LaAgZnAs2 [P2/m] was studied in DD-RSH-CAM with spin-orbit coupling, where its calculated band-gap energy equals 0.3 eV.